formula	symmetry	system	functional	calculated band gap [eV]
tetragonal Ga<sub>2</sub>AlAs<sub>2</sub>Sb	I-4m2	(1 0 0) surface plane, 8.4 Å thick	HSE	1.49